When Cs2MgCrCl6 [C2/m] (double counting: following, kelvin: 600) is calculated with PBEsol+DMFT at 600 K, paramagnetic, the maximum persistent local moment μ_loc (one Cartesian component, paramagnetic DMFT) is 3.9 μB.
When MnTiBr5 [C2/m] (u: 5.8, double counting: following, kelvin: 600) is calculated with PBEsol+DMFT at 600 K with U = 5.8 eV, paramagnetic, the maximum persistent local moment μ_loc (one Cartesian component, paramagnetic DMFT) is 4.8 μB and the maximum DMFT instantaneous local moment √⟨m_z²⟩ is 4.86 μB.
We ran PBEsol+DMFT at 600 K with a fixed double counting, paramagnetic on FeTiI4 [P-3m1] (double counting: fixed, kelvin: 600) and found that its maximum persistent local moment μ_loc (one Cartesian component, paramagnetic DMFT) is 3.5 μB and its maximum DMFT instantaneous local moment √⟨m_z²⟩ is 3.58 μB.
When LaCoO3 [Cm] (double counting: following, kelvin: 600) is calculated with PBEsol+DMFT at 600 K, paramagnetic, the maximum persistent local moment μ_loc (one Cartesian component, paramagnetic DMFT) is 3.7 μB and the maximum DMFT instantaneous local moment √⟨m_z²⟩ is 3.72 μB.
We ran PBEsol+DMFT at 600 K, paramagnetic on NaMnCl3 [R-3] (double counting: following, kelvin: 600) and found that its maximum persistent local moment μ_loc (one Cartesian component, paramagnetic DMFT) is 4.9 μB.
We ran PBEsol+DMFT at 600 K with a fixed double counting, paramagnetic on CoRuCl6 [R3] (double counting: fixed, kelvin: 600) and found that its maximum persistent local moment μ_loc (one Cartesian component, paramagnetic DMFT) is 2.6 μB.
We ran PBEsol+DMFT at 600 K, paramagnetic on NbVCl6 [R3] (double counting: following, kelvin: 600) and found that its maximum persistent local moment μ_loc (one Cartesian component, paramagnetic DMFT) is 3.0 μB and its maximum DMFT instantaneous local moment √⟨m_z²⟩ is 3.07 μB.
When dolerophanite (Cu2O(SO4)) (double counting: following, kelvin: 600) is calculated with PBEsol+DMFT at 600 K, paramagnetic, the maximum persistent local moment μ_loc (one Cartesian component, paramagnetic DMFT) is 0.9 μB and the maximum DMFT instantaneous local moment √⟨m_z²⟩ is 0.96 μB.
We ran PBEsol+DMFT at 600 K, paramagnetic on La2AlCrO6 [R-3] (double counting: following, kelvin: 600) and found that its maximum persistent local moment μ_loc (one Cartesian component, paramagnetic DMFT) is 2.9 μB and its maximum DMFT instantaneous local moment √⟨m_z²⟩ is 3.04 μB.